Simulation summary

| formula | space group | case | method | remark | result |
|---|---|---|---|---|---|
| CaNi(CO₃)₂ | R3̄ | - | r²SCAN+U | - | calculated density 3.45 g/cm^3; energy above the convex hull of competing phases 3 meV/atom |
| Ba3CeS7 | Imm2 | - | phonons at Γ and the response to a field (r²SCAN+rVV10) | - | static dielectric constant used in AMSET 13.5; effective polar optical phonon energy 29 meV |
| FeAlSi | I4mm | - | r²SCAN+DMFT at 600 K with a fixed double counting | - | DMFT power factor in the paramagnetic state at 600 K 23.0 μW/(cm K²) |
| BaMg₅Sb₄ | P3̄m1 | - | HSE06 | - | calculated energy gap 0.8 eV |
| Zn₆VO₄(PO₄)₃ | P1 | - | HSE06 | - | calculated energy gap 4.9 eV |
| AlSiCN | P3m1 | - | G0W0@r²SCAN | - | G0W0 onset of fast impact ionisation for electrons 8.87 eV; calculated G0W0 band gap used for the impact ionization rates 4.93 eV; onset energy of fast impact ionization for holes (G0W0) 7.7 eV; G_0W_0 lifetime τe at E − E_CBM = 15 eV 1.05 fs |
| CuAlGeTe4 | I-4 | - | r²SCAN | - | B0 36 GPa |
| Ag₂FeSnSe₄ | I4̄2m | temperature: 300 | Boltzmann equation in PET-OMat, on a structure that the potential relaxed and DFT didn't | - | MLIP-BTE average phonon linewidth normalized by frequency at 300 K 6.33 %; fractional contribution of the wave-like channel to κph at T = 300 K from the BTE using a machine-learning potential (MLP) 8.30 %; Γ_4ph/Γ_total of heat-carrying modes (300 K, BTE, ML potential) 30.8 %; κ-weighted median phonon MFP (MLIP, BTE, 300 K) 50.0 nm |
| K3SiF7 | P4/mbm | - | r²SCAN+rVV10 | - | magnetic moment 0.0 Bohr magnetons per atom |
| YAlN₂ | Pmc2₁ | - | HSE06 | - | magnetic moment 0.0 Bohr magnetons per atom |
| Ca₂VO₃ | P3̄m1 | - | HSE06 | - | calculated minimum direct band gap 3.10 eV |
| Ag₅Au₄Zn₂ | P2/m | - | r²SCAN | - | ΔEf -0.1 eV/atom |
| Ba2ZnSi3 | Fmmm | - | r²SCAN | - | mean atomic volume 26 A^3/atom |
| Ti₅Ru₃ | P4/mmm | - | r²SCAN | - | magnetic moment 0.0 Bohr magnetons per atom |
| Ca₅Hg₃ | I4/mcm | - | r²SCAN | - | calculated density 5.43 g/cm^3; energy above the convex hull of competing phases 8 meV/atom; cohesive energy 1.96 eV/atom; DOS at EF 0.80 per eV per atom |
| ZrAgZn | I4mm | - | r²SCAN | - | shear modulus of elasticity 39 GPa; Young's modulus of elasticity 104 GPa |
| In4SnS8 | R3m | - | HSEsol | without LO-TO splitting | ω_max(Γ) 364 cm-1 |
| Hf2S | P63/mmc | - | Eliashberg theory (on r²SCAN's linear response, with PBEsol's spin-orbit correction) | - | r2SCAN electronic specific heat coefficient γ, including any spin-orbit correction 3.97 mJ/(mol K²); superconducting transition temperature from anisotropic Eliashberg theory in r2SCAN, including any correction for spin-orbit coupling 0.0 K; electron-phonon mass enhancement parameter λ at the r2SCAN level, after any spin-orbit coupling correction 0.31; Tc from the isotropic Eliashberg equations using r2SCAN with any SOC correction applied 0.0 K; twice the first moment of the Eliashberg function α²F(ω) 115 meV²; logarithmic average phonon frequency ω_log in r2SCAN, including any spin-orbit correction 14.9 meV |
| K2ZnSnTe4 | I-42m | - | r²SCAN | - | magnetic moment 0.0 Bohr magnetons per atom |
| Zr₂Ga(001) surface | I4/mcm | - | r²SCAN | - | surface energy 1.9 J m-2 |
| BaP₂ | P2₁/c | - | phonons at Γ and the response to a field (r²SCAN+rVV10) | - | effective polar optical phonon energy 17 meV |
| Y₂Co₂Zn | Immm | - | r²SCAN | - | calculated density 6.44 g/cm^3; energy above the convex hull of competing phases 55 meV/atom; cohesive energy 4.01 eV/atom; DOS at EF 0.56 per eV per atom |
| MgFeSn₂O₆ | P1 | - | harmonic phonons in HSE06 (with PBEsol+U's Born charges) | - | average vibrational frequency calculated with the HSE06 hybrid functional 364 cm-1; HSE06 zero-point energy 67.7 meV/atom; minimum phonon frequency over cell-doubling q-points from HSE06 (negative values denote imaginary frequencies) 71 cm-1; phonon ω_max (HSE06) 672 cm-1; rms vibrational amplitude of magnesium along a single axis at 0 K with the HSE06 hybrid functional 0.0511 Å; HSE06 mean force constant of Mg 138.9 N/m |
| Cs₂GeS₃ | Cmce | - | r²SCAN+rVV10 | - | mean atomic volume 33 A^3/atom |
| AgInGeSe₄ | I4̄ | - | HSE06 with spin-orbit coupling where it matters, over all directions | - | electron effective mass m* 0.18 m0 |
| L12 ScGa₃ | - | - | r²SCAN | - | B0 83 GPa |
| SrMg2UN4 | I-42m | - | r²SCAN | - | calculated density 6.16 g/cm^3; energy above the convex hull of competing phases 283 meV/atom; cohesive energy 4.75 eV/atom |
| Gd₃CdAlS₇ | P6₃ | - | Boltzmann equation in r²SCAN | without scattering by spins | lattice thermal conductivity anisotropy κ_max/κ_min at 300 K (r2SCAN) 1.48; κ_lat along the lowest-conductivity axis (T = 300 K, r²SCAN) 1.25 W/(m·K); average lattice thermal conductivity at 300 K from the Boltzmann transport equation with r2SCAN 1.45 W/(m·K) |
| InRhO3 | Pnma | - | r²SCAN | - | mean atomic volume 11 A^3/atom |
| Ta₁₁Al₄ | P2/m | - | r²SCAN | - | ΔEf -0.2 eV/atom |
| PrNi | Cmcm | - | r²SCAN | - | B0 62 GPa |
| VPtAl | P63/mmc | - | r²SCAN | - | magnetic moment 0.0 Bohr magnetons per atom |